Calculated properties

* PZT 50/50 (Pmm2), biaxial ε_∥ = +3.6%, (001) plane: DFT-PBE longest distance from Pb to its first shell of neighbours 3.031 Å, strain normal to the (001) plane -6.085 %
* BaPbTi2O6 (Pmm2), -1% uniaxial strain along [001]: DFT-PBEsol longest distance from Pb to its first shell of neighbours 2.800 Å, mean transverse strain 0.212 %
* PbCdSeTe (Amm2): DFT-PBEsol longest distance from Pb to its first shell of neighbours 3.244 Å
* Pb₄GeSn₃ (P2), +1% [001] uniaxial strain: DFT (r2SCAN) longest distance from Pb to its first shell of neighbours 2.973 Å, mean transverse strain -0.347 %